DFT results

Within r2SCAN+rVV10, BaCaBi3 (Pnna) is found to have an elongation of the equilibrium crystal shape of 1.02, a Wulff shape flatness of 1, a surface area fraction of the dominant form on the equilibrium crystal shape of 22 %, a mean specific surface energy of the Wulff polyhedron of 0.556 J m⁻², a ΔE_f (5 nm particle) of -0.698 eV/atom and a sphericity Ψ of the equilibrium particle shape of 0.94.